Fe7Ni2 in P-3m1, (0001) slab, film 21.9 angstroms in thickness
functional: DFT (r2SCAN)
surface energy: 2.93 J/m²

Ca5S4Se in C2/m, (110) slab, film 7.6 angstroms in thickness
functional: MACE-MPA-0+D3(BJ) (machine-learned potential)
surface energy: 1.30 J/m²

ScPdAg in Cmcm, (010) slab, film 13.7 angstroms in thickness
functional: DFT (r2SCAN)
surface energy: 1.72 J/m²

NbSn2 in I4/mmm, (100) surface, 3.6 Å film
functional: PET-MAD-S 1.6 (machine-learned potential)
surface energy: 1.17 J/m²

SrTe3 in P-421m, (100) surface, 3.9 Å film
functional: hybrid DFT (HSE06)
remark: doubtful: it includes the strain energy of another functional's geometry
surface energy: 0.27 J/m²

ScHfAu4 in P4/mmm, (110) surface, 7.5 Å film
functional: DFT (r2SCAN)
surface energy: 1.30 J/m²

Cs5H4Br in C2/m, (110) slab, film 13.0 angstroms in thickness
functional: BEEF-vdW
remark: doubtful: it includes the strain energy of another functional's geometry
surface energy: 0.24 J/m²

Sc2HfPd3Ge3 in Amm2, (010) surface, 17.4 Å film
functional: r²SCAN+D3(BJ)
surface energy: 2.12 J/m²

Nb5W3 in P4/mmm, (110) slab, film 4.5 angstroms in thickness
functional: DFT-PBEsol
surface energy: 2.81 J/m²

Co2Zn2Ga in P4/mbm, (100) slab, film 8.8 angstroms in thickness
functional: AM05
remark: doubtful: it includes the strain energy of another functional's geometry
surface energy: 2.29 J/m²

Ti5Co7 in P-3m1, (10-10) surface, 8.2 Å film
functional: DFT-PBEsol
surface energy: 2.79 J/m²

W2MoGe2Si4 in I4mm, (110) slab, film 9.1 angstroms in thickness
functional: SevenNet-l3i5 (machine-learned potential)
surface energy: 1.46 J/m²

Ag3CuAl3 in I4mm, (110) slab, film 4.2 angstroms in thickness
functional: MACE-MPA-0 (machine-learned potential)
surface energy: 0.86 J/m²

La3As2S in P-3m1, (10-10) slab, film 11.1 angstroms in thickness
functional: DFT (r2SCAN)
surface energy: 1.59 J/m²

BaZn2Sb2 in P4/nmm, (100) slab, film 5.0 angstroms in thickness
functional: DFT (LDA)
remark: doubtful: it includes the strain energy of another functional's geometry
surface energy: 0.65 J/m²

CuAl8 in I4/mmm, (100) surface, 8.4 Å film
functional: DFT-PBEsol
surface energy: 1.16 J/m²

Mg2CdZnO4 in P3m1, (11-20) slab, film 6.7 angstroms in thickness
functional: MACE-MPA-0 (machine-learned potential)
surface energy: 0.96 J/m²

TiSiNbGe3 in C2, (100) slab, film 8.6 angstroms in thickness
functional: rev-vdW-DF2
remark: doubtful: it includes the strain energy of another functional's geometry
surface energy: 1.61 J/m²

Sr3GeO in Pnma, (001) surface, 3.5 Å film
functional: DFT-PBEsol
surface energy: 0.71 J/m²

Y3AgZn2 in P4/mmm, (101) slab, film 10.1 angstroms in thickness
functional: HISS
remark: doubtful: it includes the strain energy of another functional's geometry
surface energy: 1.40 J/m²

Fe3Al in P63/mmc, (10-11) slab, film 9.0 angstroms in thickness
functional: PET-OMat-S (machine-learned potential)
surface energy: 2.28 J/m²

La2FeCoCGe2 in Cm, (010) slab, film 6.0 angstroms in thickness
functional: DFT (LDA)
remark: doubtful: it includes the strain energy of another functional's geometry
surface energy: 1.85 J/m²

WRh5 in P-62m, (10-10) slab, film 8.1 angstroms in thickness
functional: DFT-PBEsol
surface energy: 3.05 J/m²

Pb3O4 in Pbam, (100) surface, 13.6 Å film
functional: DFT (LDA)
remark: doubtful: it includes the strain energy of another functional's geometry
surface energy: 0.37 J/m²

CdZn3Te4 in Cm, (010) slab, film 10.9 angstroms in thickness
functional: DFT (r2SCAN)
surface energy: 0.29 J/m²

Ti3W3Al2 in R32, (10-10) slab, film 10.2 angstroms in thickness
functional: EAM (force field)
surface energy: 1.49 J/m²

Ni2HfGe2 in I4/mmm, (100) slab, film 7.6 angstroms in thickness
functional: HISS
remark: doubtful: it includes the strain energy of another functional's geometry
surface energy: 2.16 J/m²

TaMo3CN in Imm2, (100) slab, film 4.3 angstroms in thickness
functional: DFT (r2SCAN)
surface energy: 2.06 J/m²

Cu3Al4 in R-3m, (11-20) slab, film 7.0 angstroms in thickness
functional: hybrid DFT (HSE06)
remark: doubtful: it includes the strain energy of another functional's geometry
surface energy: 1.12 J/m²

CaCoNiSi2 in I-4m2, (100) slab, film 7.7 angstroms in thickness
functional: hybrid DFT (HSE06)
remark: doubtful: it includes the strain energy of another functional's geometry
surface energy: 1.57 J/m²

monoclinic V6C5 in C2/m, (110) slab, film 8.4 angstroms in thickness
functional: DFT (r2SCAN)
surface energy: 3.07 J/m²

RbFeO6I in P312, (11-20) slab, film 7.5 angstroms in thickness
functional: CHGNet 0.3.0+D3(BJ) (machine-learned potential)
surface energy: 0.70 J/m²